compound, system, theory, remark, "ΔG‡(25 °C, largest rise from reactants or any earlier minimum) [kJ mol⁻¹]", log10 of the Eyring rate constant per bond (s⁻¹) at 25 °C and 1 M etchant
Si-O bond-breaking step in wet etching of low-k SiCOH (modeled by the Si(OSiH3)2(CH3)-OSiH3 cluster) by HF in water, "3 further explicit waters, etchant at 1 mol/L, associative path", ωB97M-V/C-PCM//B3LYP-D4, this method missed its lab check, 84.5, -2.0